CaHIO (Pnma, #62)
functional: r²SCAN+rVV10
E_ST(h⁺): 0.32 eV
energy of the self-trapped hole level above the valence band maximum: 1.32 eV

Ge dopant in Al35Ga10In3N48
functional: r²SCAN (Freysoldt)
depth of the thermodynamic transition level ε(+/−): -0.188 eV
effective correlation energy U_eff: 0.465 eV
optical ionisation energy: 1.63 eV

CsPt (Cmcm), (010) surface
functional: PBE
workfunction: 1.52 eV

Ni2SbZr (Fm-3m, #225)
functional: PBE
volume: 15.8 A^3/atom

(GeSi)(Si) with a thickness of 1.52 µm and a doping concentration of 2 × 10¹⁵ cm⁻³
functional: PBE phonon scattering with HSE06-matched bands in an energy-diffusion equation
v_drift of electrons at breakdown: 0.835 10⁷ cm/s

silicon-doped BP with a dopant concentration of 10^19.6 cm⁻³, annealed at 700 °C after growth at 1100 °C, an anion share of 0 and a hydrogen partial pressure of 10^−1 bar
functional: r²SCAN
log10 of the p-type carrier density in 1/cm³: 19.60
acceptor level above the valence band maximum: 0.0762 eV
log₁₀ of the solute saturation concentration in cm⁻³: 19.48
chemical potential excess over saturation: 0.0631 eV

(010)-oriented CaHPd surface (Cmcm, #63)
functional: r2SCAN
workfunction: 2.50 eV

AlBBaO4 (Cccm, #66)
functional: r2SCAN
D_calc: 3.60 g/cm3
decomposition energy ΔE_d (compound minus competing phases): 13 meV atom⁻¹
E_coh: 6.41 eV/atom

zinc-doped GaAs with a dopant concentration of 10^16.6 cm⁻³, annealed at 450 °C after growth at 600 °C, an anion share of 0.5 and a hydrogen partial pressure of 10^−1 bar
functional: HSE (33% exact exchange) defect energies with PBEsol corrections in mass action
remark: an upper limit
log10 of the compensating charge concentration in cm⁻³: 12

(112)-oriented Ba2Bi3 surface (Immm, #71)
functional: PBE
workfunction: 3.20 eV

UIr3B4 (P63/m)
functional: r2SCAN
D_calc: 15.29 g/cm3
decomposition energy ΔE_d (compound minus competing phases): 163 meV atom⁻¹
E_coh: 6.80 eV/atom
Fermi-level density of states: 0.51 per eV per atom

CuSiSr2 (P63/mmc, #194)
functional: r²SCAN+rVV10
theoretical bandgap: 0.00 eV

Pt2Pb3 (P63/mmc)
functional: r2SCAN
volume: 24.3 A^3/atom

HfO2: monoclinic HfO2 with 1 Ti added, and 1 Hf and 1 O removed, structure 9e8d30
functional: PBEsol
net change in energy since the start: -0.45 eV

Re2Se3Te (P-1, #2)
functional: r²SCAN+rVV10
volume: 22.5 A^3/atom

(0001)-oriented Ba3Cu2Li3P2 surface (R3m, #160)
functional: PET-MAD (on structures that it relaxed, not DFT)
activation energy for dissociative chemisorption of N2(g) (ML potential energies and geometries): 1.23 eV
N2 dissociation barrier from the adsorbed state, with energies and relaxed structures from a machine-learned interatomic potential: 1.75 eV

(110)-oriented Ge2LaMg2 surface (P4/mmm, #123)
functional: r2SCAN
workfunction: 3.71 eV

ThCo2GaGe (P4/nmm)
functional: r2SCAN
maximum on-site magnetic moment: 1.02 Bohr magnetons
magnetic polarization J: 0.00 T
magnitude of the spin polarisation P at the Fermi energy: 0.0 %
energetic preference for ferromagnetism over the lowest-lying alternative ordering: -25 meV per magnetic atom

RuSb3Th3 (I-4m2, #119)
functional: LDA
ΔH_f: -0.76 eV/atom

F5TeTl (P21/m, #11)
functional: r2SCAN
magnetization M: 0.00 μ_B/atom

RbHS (rubidium bisulfide) (Pnma, #62)
functional: r2SCAN
magnetization M: 0.00 μ_B/atom

AlN: AlN with 3 H added, in charge state +1, structure a70455
functional: PBEsol
net change in energy since the start: -0.17 eV

AsLa2 (I4/mmm, #139)
functional: PBE
volume: 28.9 A^3/atom

CrVO4-type InPO4 (Cmcm)
functional: r2SCAN
magnetization M: 0.00 μ_B/atom